Simulation summary

| Compound | System | Theory | Remark | Reduction of the lattice thermal conductivity at 300 K [%] | Added thermal resistivity at 300 K [m K/kW] |
|---|---|---|---|---|---|
| 4H-carborundum | interstitial Mn, 4H, q = +1, n_def = 1×10²⁰ cm⁻³, without phonon-carrier scattering, isotropic average | r2SCAN + T-matrix and Boltzmann transport | this method missed its lab check on dopants that give free carriers; the defect's scattering is probably a little low | 49 | 2.2 |